Relaxed structures from a DFT study of Be on Ga's site at the Ga core of the Frank partial of vacancy type in GaAs (F-43m)

They can include metastable forms and reference structures, such as a clean host or a free molecule. Learned potentials proposed many of the starting structures, and made any amorphous part.

The defect in the dipole's cell (As308BeGa307, charge -1), relaxed in r2SCAN:
616
Lattice="21.3215 -21.2769 -1.8854 20.0624 21.2769 1.9412 0 0 16.0337" pbc="T T T"
Ga 26.286 -11.036 0.029
As 26.292 -8.579 0.033
Ga 28.539 -7.607 0.008
As 33.067 -7.452 0.034
Ga 7.864 -6.641 0.043
As 28.516 -5.202 0.021
Ga 24.012 -4.537 0.04
As 7.914 -4.17 0.031
Ga 30.557 -3.867 0.032
Ga 10.278 -3.616 -0.033
Ga 3.351 -2.956 0.03
As 24.105 -2.105 0.039
Ga 26.369 -1.218 0.022
As 3.494 -0.471 0.043
As 19.099 -18.344 0.092
Ga 21.485 -17.58 0.094
As 21.578 -15.117 0.073
Ga 23.935 -14.336 0.06
Ga 16.935 -14.105 0.078
As 23.967 -11.873 0.05
As 16.996 -11.638 0.07
Ga 19.342 -10.949 0.065
Ga 12.425 -10.406 0.078
As 19.378 -8.499 0.062
As 12.444 -7.949 0.089
Ga 21.7 -7.751 0.052
Ga 14.812 -7.39 0.059
Ga 35.272 -6.26 0.052
As 21.711 -5.307 0.053
As 14.849 -4.958 0.06
Ga 17.195 -4.327 0.066
As 35.277 -3.736 0.052
Ga 37.634 -2.852 0.056
As 17.251 -1.908 0.089
Ga 29.535 -1.693 0.052
Ga 19.567 -1.171 0.07
Ga 12.706 -0.596 0.093
As 37.699 -0.356 0.052
Ga 14.962 2.117 0.216
As 12.606 1.736 0.868
Ga 9.471 7.573 1.788
As 7.357 6.187 1.939
As 14.093 7.655 1.925
As 9.531 10.031 1.878
Ga 11.685 11.338 1.914
Ga 27.456 -14.286 2.036
As 27.473 -11.784 2.041
Ga 29.686 -10.615 2.017
As 29.761 -8.153 2.033
Ga 25.152 -7.759 2.04
Ga 31.892 -6.772 2.042
As 25.156 -5.31 2.04
Ga 27.414 -4.374 2.023
As 31.883 -4.267 2.043
As 4.504 -3.835 2.033
Ga 6.893 -3.165 2.034
Ga 34.049 -2.929 2.049
As 27.732 -1.947 2.023
As 7.171 -0.651 2.023
As 34.039 -0.306 2.049
Ga 4.81 0.319 2.021
As 4.966 2.821 2.011
As 32.142 3.467 2.032
Ga 7.373 3.61 2.018
Ga 34.521 4.023 2.027
As 25.317 4.35 2.028
As 18.541 4.523 2.044
Ga 20.832 5.3 2.027
As 34.642 6.512 2.014
As 27.724 7.342 2.011
As 20.848 7.741 1.993
Ga 30.097 7.859 2.01
Ga 23.164 8.476 1.998
Ga 16.34 8.582 1.963
As 30.121 10.319 1.998
As 23.188 10.922 1.982
As 16.308 11.024 1.95
Ga 25.528 11.602 1.988
Ga 18.614 11.864 1.964
As 25.562 14.051 1.977
As 18.636 14.321 1.955
Ga 20.976 15.103 1.966
As 21.043 17.564 1.959
As 22.675 -18.407 2.103
Ga 17.925 -17.495 2.094
As 25.115 -15.145 2.067
As 18.056 -15.014 2.081
Ga 20.416 -14.278 2.078
As 20.476 -11.813 2.068
As 13.54 -11.343 2.07
Ga 22.812 -11.041 2.057
Ga 15.891 -10.72 2.073
As 22.842 -8.584 2.053
As 15.92 -8.267 2.074
As 8.957 -7.566 2.054
Ga 18.268 -7.622 2.067
Ga 11.307 -6.963 2.063
As 18.298 -5.185 2.071
As 11.324 -4.478 2.069
Ga 20.613 -4.45 2.06
Ga 13.733 -4.114 2.066
As 20.698 -2.015 2.063
As 13.71 -1.718 2.074
Ga 23.007 -1.243 2.053
Ga 16.088 -1.076 2.081
Ga 38.943 0.452 2.052
Ga 31.817 0.979 2.085
As 23.012 1.182 2.051
As 16.262 1.316 2.092
Ga 25.335 1.936 2.088
Ga 18.53 2.093 2.062
Ga 27.675 4.899 2.076
Ga 13.996 5.261 2.127
As 11.571 4.747 2.537
As 12.748 1.5 3.384
As 10.848 6.885 3.663
Ga 12.897 8.28 3.907
As 12.891 10.712 3.925
As 15.147 14.248 3.944
As 17.5 17.597 3.949
As 19.964 20.876 3.949
Ga 26.275 -11.032 4.046
As 26.286 -8.572 4.047
As 12.446 -7.937 4.044
Ga 28.517 -7.562 4.028
As 33.073 -7.465 4.043
As 28.503 -5.164 4.038
Ga 24.027 -4.527 4.049
Ga 30.547 -3.832 4.04
Ga 3.352 -2.959 4.029
Ga 29.564 -1.633 4.034
Ga 26.395 -1.164 4.047
As 3.499 -0.475 4.001
Ga 1.158 0.396 3.996
Ga 35.345 0.507 4.037
Ga 21.872 2.015 4.049
Ga 15.045 2.111 4.027
As 8.553 2.615 4.046
As 35.608 3.042 4.033
Ga 3.744 3.653 3.997
As 21.921 4.451 4.036
Ga 31.076 4.46 4.043
Ga 24.233 5.185 4.042
Ga 17.435 5.345 4.046
As 31.194 6.923 4.018
Ga 33.556 7.469 4.02
As 24.274 7.619 4
As 17.441 7.778 3.987
Ga 26.615 8.271 3.987
Ga 19.739 8.583 3.998
As 26.641 10.707 3.986
As 19.75 11.033 3.975
Ga 29.014 11.248 3.999
Ga 15.131 11.771 3.953
Ga 22.077 11.795 3.983
As 22.119 14.253 3.973
Ga 24.473 14.968 3.983
Ga 17.465 15.128 3.957
Ga 19.868 18.399 3.958
As 19.1 -18.345 4.102
Ga 21.486 -17.583 4.107
As 21.577 -15.119 4.085
Ga 23.932 -14.339 4.075
Ga 16.935 -14.107 4.082
As 23.961 -11.873 4.063
As 16.999 -11.641 4.074
Ga 19.344 -10.947 4.072
Ga 12.432 -10.394 4.059
As 19.383 -8.496 4.069
Ga 21.707 -7.747 4.059
Ga 14.811 -7.37 4.084
Ga 7.857 -6.636 4.059
Ga 35.273 -6.262 4.058
As 21.723 -5.301 4.061
As 14.839 -4.933 4.093
Ga 17.191 -4.324 4.076
As 7.899 -4.162 4.063
As 35.276 -3.737 4.05
Ga 37.632 -2.852 4.063
As 24.136 -2.092 4.053
As 17.25 -1.905 4.066
Ga 19.566 -1.166 4.057
Ga 12.709 -0.785 4.132
As 37.702 -0.355 4.053
Ga 8.246 0.113 4.148
As 30.403 0.614 4.063
As 26.531 1.208 4.069
As 19.568 1.264 4.091
As 28.717 3.986 4.071
As 15.172 4.505 4.088
Ga 10.268 -3.64 4.175
Ga 11.029 3.092 4.251
Be 28.594 1.853 4.626
As 10.352 -1.221 4.814
Ga 9.557 7.332 5.788
As 9.597 9.881 5.834
As 7.346 6.15 5.902
As 13.995 7.524 5.94
Ga 11.685 11.316 5.927
Ga 27.491 -14.306 6.048
As 27.488 -11.8 6.037
Ga 29.715 -10.658 5.958
As 29.773 -8.18 6.004
Ga 31.89 -6.768 6.037
Ga 27.413 -4.365 6.05
As 31.88 -4.26 6.044
As 4.468 -3.85 6.042
As 34.1 -0.335 6.04
Ga 4.663 0.339 6.031
Ga 31.887 0.873 6.019
As 22.967 1.172 6.043
Ga 25.259 1.906 6.026
As 4.949 2.823 6
As 32.146 3.414 6.027
Ga 7.374 3.602 6.018
Ga 34.511 4.018 6.035
As 25.348 4.341 6.028
Ga 27.69 5.038 6.011
Ga 20.815 5.289 6.041
As 34.643 6.508 6.025
As 27.709 7.443 6.005
As 20.86 7.732 5.998
Ga 30.099 7.879 6.013
Ga 16.252 8.515 5.981
Ga 23.174 8.477 6.002
As 30.129 10.335 6.006
As 23.189 10.921 5.989
As 16.283 10.978 5.963
Ga 25.534 11.582 5.996
Ga 18.593 11.842 5.975
As 25.561 14.037 5.99
As 18.627 14.305 5.964
Ga 20.969 15.095 5.973
As 21.041 17.558 5.963
As 22.687 -18.405 6.115
Ga 17.924 -17.493 6.102
As 25.133 -15.146 6.076
As 18.053 -15.012 6.089
Ga 20.412 -14.277 6.086
As 20.474 -11.812 6.077
As 13.532 -11.318 6.076
Ga 22.809 -11.039 6.067
Ga 15.892 -10.731 6.078
As 22.841 -8.581 6.064
As 15.923 -8.285 6.075
Ga 25.15 -7.754 6.052
As 8.971 -7.574 6.061
Ga 18.267 -7.626 6.074
Ga 11.356 -7.092 6.076
As 25.156 -5.306 6.055
As 18.294 -5.191 6.076
As 11.409 -4.663 6.083
Ga 20.609 -4.456 6.064
Ga 13.745 -4.01 6.099
Ga 6.835 -3.167 6.064
Ga 34.063 -2.944 6.053
As 20.672 -2.023 6.066
As 27.751 -1.943 6.051
As 13.857 -1.566 6.14
Ga 22.987 -1.253 6.052
Ga 16.208 -1.033 6.087
As 6.922 -0.635 6.085
Ga 38.951 0.45 6.059
As 16.061 1.37 6.134
Ga 18.396 2.108 6.079
As 18.512 4.534 6.07
Ga 13.898 5.075 6.074
As 12.108 3.432 6.386
Ga 28.619 1.824 6.971
As 10.382 -1.185 7.341
As 10.704 6.864 7.844
Ga 12.831 8.202 7.937
As 12.874 10.664 7.936
Ga 26.286 -11.035 8.046
As 26.292 -8.578 8.05
Ga 28.539 -7.604 8.026
As 33.067 -7.452 8.047
As 28.515 -5.198 8.042
As 7.914 -4.17 8.049
Ga 10.278 -3.616 7.985
Ga 3.351 -2.957 8.048
Ga 29.561 -1.669 8.025
Ga 26.373 -1.188 8.035
Ga 8.333 0.209 7.964
Ga 1.156 0.398 8.035
As 30.501 0.538 8.023
As 26.453 1.184 8.019
Ga 21.882 2.012 8.048
As 8.584 2.824 8.046
As 35.608 3.04 8.037
Ga 3.764 3.654 8.005
As 28.721 4.066 7.992
As 21.927 4.448 8.039
Ga 31.095 4.468 8.011
Ga 24.234 5.186 8.01
As 31.201 6.931 8.015
Ga 33.559 7.489 8.022
As 24.272 7.619 8.012
As 17.449 7.778 7.982
Ga 26.616 8.261 8.026
Ga 19.745 8.58 7.992
As 26.639 10.699 8.01
As 19.75 11.029 7.981
Ga 29.009 11.245 8.009
Ga 15.111 11.757 7.958
Ga 22.075 11.79 7.99
As 15.141 14.242 7.952
As 22.11 14.246 7.981
Ga 24.46 14.956 7.988
Ga 17.462 15.126 7.964
As 17.502 17.598 7.956
Ga 19.874 18.401 7.965
As 19.989 20.88 7.957
As 19.099 -18.344 8.107
Ga 21.485 -17.58 8.11
As 21.578 -15.117 8.089
Ga 23.935 -14.335 8.077
Ga 16.937 -14.104 8.093
As 23.967 -11.872 8.067
As 16.998 -11.637 8.086
Ga 19.343 -10.948 8.081
Ga 12.426 -10.405 8.093
As 19.379 -8.498 8.079
As 12.444 -7.949 8.105
Ga 21.702 -7.75 8.069
Ga 14.813 -7.39 8.075
Ga 7.864 -6.641 8.06
Ga 35.272 -6.26 8.067
As 21.713 -5.305 8.069
As 14.848 -4.957 8.076
Ga 24.014 -4.534 8.058
Ga 17.195 -4.327 8.082
Ga 30.553 -3.859 8.056
As 35.277 -3.735 8.064
Ga 37.633 -2.852 8.071
As 24.115 -2.103 8.055
As 17.251 -1.908 8.104
Ga 19.567 -1.172 8.082
Ga 12.705 -0.595 8.11
As 3.494 -0.471 8.06
As 37.699 -0.356 8.063
Ga 35.34 0.507 8.054
As 19.579 1.259 8.05
As 15.113 4.521 8.118
Ga 17.391 5.348 8.079
Ga 14.96 2.117 8.233
Ga 10.73 4.358 8.161
As 12.605 1.736 8.887
Ga 9.472 7.572 9.803
As 14.094 7.654 9.941
As 9.532 10.031 9.892
Ga 11.685 11.338 9.928
Ga 29.686 -10.618 10.032
As 29.761 -8.156 10.048
Ga 27.413 -4.376 10.046
As 4.504 -3.836 10.05
As 27.729 -1.948 10.049
As 7.171 -0.651 10.04
Ga 4.81 0.319 10.038
Ga 31.853 0.986 10.023
Ga 25.317 1.947 10.023
As 4.966 2.821 10.027
As 32.146 3.472 10.031
Ga 7.373 3.61 10.035
Ga 34.527 4.025 10.038
As 25.306 4.356 10.036
Ga 27.658 4.906 10.008
Ga 20.832 5.299 10.041
As 7.357 6.187 9.956
As 34.645 6.514 10.028
As 27.724 7.347 10.017
As 20.848 7.74 10.009
Ga 30.099 7.858 10.02
Ga 23.164 8.476 10.012
Ga 16.34 8.582 9.98
As 30.121 10.319 10.015
As 23.188 10.921 9.999
As 16.308 11.024 9.967
Ga 25.529 11.599 10.004
Ga 18.614 11.864 9.981
As 25.562 14.049 9.994
As 18.636 14.32 9.972
Ga 20.976 15.103 9.983
As 21.043 17.563 9.976
As 22.674 -18.407 10.119
Ga 17.927 -17.494 10.111
As 25.114 -15.146 10.084
As 18.056 -15.014 10.097
Ga 20.416 -14.278 10.094
Ga 27.456 -14.286 10.052
As 20.476 -11.814 10.084
As 27.472 -11.785 10.057
As 13.543 -11.338 10.087
Ga 22.812 -11.043 10.073
Ga 15.895 -10.718 10.09
As 22.841 -8.585 10.07
As 15.921 -8.266 10.09
Ga 25.151 -7.761 10.057
As 8.958 -7.568 10.071
Ga 18.268 -7.622 10.084
Ga 11.307 -6.964 10.08
Ga 31.894 -6.777 10.057
As 25.154 -5.312 10.059
As 18.296 -5.185 10.087
As 11.324 -4.479 10.086
Ga 20.611 -4.451 10.076
As 31.888 -4.272 10.057
Ga 13.733 -4.114 10.082
Ga 6.893 -3.166 10.051
Ga 34.053 -2.932 10.063
As 20.693 -2.016 10.077
As 13.71 -1.718 10.091
Ga 23.002 -1.246 10.061
Ga 16.089 -1.075 10.096
As 34.058 -0.309 10.056
Ga 38.941 0.452 10.066
As 23.001 1.18 10.057
As 16.263 1.316 10.108
Ga 18.533 2.092 10.076
As 18.541 4.523 10.06
Ga 13.996 5.261 10.145
As 11.571 4.746 10.554
As 12.75 1.5 11.403
As 10.848 6.884 11.679
Ga 12.897 8.28 11.923
As 12.89 10.713 11.94
Ga 28.515 -7.577 12.045
Ga 3.351 -2.96 12.045
Ga 29.533 -1.693 12.02
As 3.498 -0.475 12.018
Ga 1.156 0.396 12.013
As 30.532 0.499 12.05
Ga 15.049 2.111 12.045
As 35.609 3.044 12.048
Ga 3.744 3.653 12.013
As 31.206 6.931 12.032
Ga 33.568 7.476 12.035
As 24.274 7.618 12.017
As 17.441 7.778 12.004
Ga 26.616 8.266 12
Ga 19.739 8.583 12.015
As 26.642 10.704 12.002
As 19.75 11.032 11.993
Ga 29.015 11.246 12.016
Ga 15.131 11.772 11.969
Ga 22.077 11.794 12.001
As 15.147 14.249 11.96
As 22.12 14.252 11.99
Ga 24.474 14.966 12
Ga 17.465 15.128 11.973
As 17.5 17.598 11.964
Ga 19.868 18.399 11.974
As 19.963 20.876 11.965
As 19.099 -18.345 12.12
Ga 21.486 -17.584 12.124
As 21.575 -15.12 12.102
Ga 23.931 -14.34 12.092
Ga 16.936 -14.11 12.099
As 23.959 -11.876 12.08
As 16.997 -11.643 12.092
Ga 19.342 -10.951 12.089
Ga 26.273 -11.036 12.062
Ga 12.433 -10.394 12.076
As 26.283 -8.578 12.064
As 19.379 -8.5 12.086
As 12.447 -7.938 12.061
Ga 21.702 -7.754 12.076
As 33.074 -7.468 12.059
Ga 14.811 -7.371 12.101
Ga 7.857 -6.638 12.075
Ga 35.274 -6.263 12.074
As 21.713 -5.309 12.077
As 28.502 -5.181 12.055
As 14.839 -4.933 12.11
Ga 24.015 -4.541 12.066
Ga 17.191 -4.324 12.092
As 7.9 -4.163 12.08
Ga 30.555 -3.867 12.06
As 35.279 -3.738 12.065
Ga 37.635 -2.852 12.08
As 24.104 -2.109 12.069
As 17.25 -1.905 12.082
Ga 19.565 -1.166 12.071
Ga 26.371 -1.228 12.058
Ga 12.711 -0.786 12.15
As 37.704 -0.356 12.071
Ga 35.35 0.51 12.051
As 26.397 1.152 12.058
As 19.569 1.264 12.107
Ga 21.872 2.016 12.062
As 8.554 2.615 12.063
As 28.731 4.115 12.055
As 15.173 4.505 12.106
As 21.92 4.451 12.053
Ga 31.119 4.469 12.051
Ga 24.231 5.186 12.056
Ga 17.437 5.344 12.063
Ga 10.268 -3.641 12.192
Ga 8.246 0.113 12.165
Ga 11.03 3.092 12.269
As 10.353 -1.221 12.831
Ga 28.612 1.825 12.818
Ga 9.557 7.331 13.804
As 9.597 9.879 13.849
As 7.346 6.149 13.918
Ga 11.686 11.314 13.943
Ga 29.716 -10.662 13.976
As 29.774 -8.186 14.022
Ga 4.663 0.339 14.047
As 4.949 2.822 14.017
As 32.146 3.407 14.048
Ga 7.374 3.602 14.035
As 25.345 4.34 14.047
Ga 27.678 5.054 14.046
As 34.642 6.505 14.043
As 13.994 7.525 13.957
As 27.71 7.453 14.029
As 20.861 7.732 14.016
Ga 30.105 7.876 14.033
Ga 16.252 8.515 13.998
Ga 23.175 8.475 14.022
As 30.13 10.333 14.024
As 23.19 10.919 14.007
As 16.283 10.978 13.979
Ga 25.535 11.578 14.014
Ga 18.593 11.842 13.992
As 25.562 14.035 14.007
As 18.626 14.305 13.981
Ga 20.968 15.095 13.989
As 21.04 17.559 13.98
As 22.686 -18.406 14.132
Ga 17.923 -17.494 14.12
As 25.133 -15.147 14.093
As 18.052 -15.013 14.108
Ga 20.411 -14.278 14.103
Ga 27.491 -14.308 14.065
As 20.473 -11.814 14.094
As 27.487 -11.801 14.054
As 13.533 -11.318 14.094
Ga 22.808 -11.041 14.085
Ga 15.892 -10.731 14.096
As 22.839 -8.583 14.081
As 15.922 -8.286 14.093
Ga 25.148 -7.757 14.069
As 8.971 -7.575 14.077
Ga 18.266 -7.627 14.091
Ga 11.356 -7.092 14.093
Ga 31.893 -6.777 14.055
As 25.154 -5.308 14.071
As 18.292 -5.192 14.093
As 11.41 -4.663 14.1
Ga 20.606 -4.458 14.082
Ga 27.413 -4.371 14.063
As 31.889 -4.269 14.062
Ga 13.746 -4.011 14.117
As 4.468 -3.85 14.058
Ga 6.835 -3.167 14.081
Ga 34.069 -2.951 14.071
As 20.663 -2.024 14.084
As 27.747 -1.946 14.06
Ga 22.976 -1.258 14.072
Ga 16.21 -1.033 14.104
As 6.922 -0.635 14.101
As 34.119 -0.34 14.066
Ga 38.95 0.45 14.079
Ga 31.921 0.865 14.059
As 22.949 1.169 14.068
Ga 25.231 1.91 14.06
Ga 18.4 2.107 14.098
Ga 34.516 4.014 14.052
As 18.514 4.534 14.088
Ga 13.899 5.076 14.092
Ga 20.818 5.288 14.06
As 13.859 -1.566 14.157
As 16.064 1.37 14.151
As 12.108 3.434 14.405
Ga 28.611 1.828 15.293
As 10.382 -1.185 15.358
As 10.703 6.866 15.861
Ga 8.333 0.209 15.98
Ga 3.764 3.653 16.022
As 28.729 4.122 16.043
Ga 31.117 4.467 16.043
Ga 24.241 5.181 16.043
As 31.205 6.931 16.037
Ga 33.563 7.489 16.042
As 24.273 7.615 16.032
As 17.449 7.778 15.999
Ga 12.831 8.203 15.954
Ga 19.745 8.58 16.009
As 12.874 10.664 15.953
As 26.639 10.698 16.031
As 19.75 11.029 15.998
Ga 29.009 11.244 16.027
Ga 15.111 11.757 15.975
Ga 22.075 11.79 16.007
As 15.141 14.243 15.969
As 22.11 14.246 15.997
Ga 24.46 14.956 16.004
Ga 17.462 15.127 15.981
As 17.502 17.599 15.973
Ga 19.874 18.402 15.982
As 19.988 20.88 15.975
Ga 1.156 0.398 16.053
As 30.53 0.5 16.064
Ga 35.339 0.508 16.087
As 26.397 1.161 16.063
As 19.58 1.259 16.073
Ga 21.882 2.014 16.081
As 8.584 2.824 16.063
As 35.606 3.04 16.059
As 21.931 4.449 16.06
As 15.114 4.521 16.134
Ga 17.392 5.348 16.096
Ga 26.615 8.26 16.057
Ga 10.729 4.361 16.178
